compound  symmetry  case  functional  result
elemental iron (Fe)  No. 229  Fe-site Ta impurity at the edge dislocation (b = 1/2⟨111⟩), 1/2⟨111⟩(110) slip system, dislocation line along ⟨112⟩, one defect every 7.0 Å along the dislocation  RPBE  distance from Ta to its nearest atom (at the core) 2.54 Å; Löwdin charge of Ta (at the core) -0.14 e; distance of its best site from the core's centre 1.5 Å; excess Voronoi volume of its best site in the clean core 16.6 %
carborundum (SiC)  No. 216  Ta_Si at the Si core of the 30° Shockley partial dislocation, Burgers vector 1/6⟨112⟩, line along ⟨110⟩, glide plane (111), core structure: glide set, with its core atoms paired along the line, one defect per 12.3 Å of line  DFT-r2SCAN  distance from Ta to its nearest atom (at the core, charge +1) 1.99 Å; Löwdin charge of Ta (at the core, charge +1) 1.25 e; distance of its best site from the core's centre (charge +1) 2.4 Å; excess Voronoi volume of its best site in the clean core (charge +1) 4.2 %
elemental silicon (Si)  No. 227  Si-site Ta impurity at the 90-degree Shockley partial dislocation, Burgers vector 1/6⟨112⟩, line along ⟨110⟩, glide plane (111), core structure: glide set, with the single-period reconstruction, one defect per 15.4 Å of line  DFT-r2SCAN  distance from Ta to its nearest atom (at the core, charge 0) 2.53 Å; Löwdin charge of Ta (at the core, charge 0) 0.36 e; Hirshfeld moment of Ta (at the core, charge 0) 0.40 μB; distance of its best site from the core's centre (charge 0) 0.9 Å; excess Voronoi volume of its best site in the clean core (charge 0) -1.2 %